DFT results

Task: estimate the PBE+D3(BJ) result for ordered GaTe0.5Se0.5 (space group P-6m2, hexagonal) (+1.6% uniaxial strain along [1-100], other dimensions held) (remark: without LO-TO splitting).
Answer: top optical phonon 290 cm⁻¹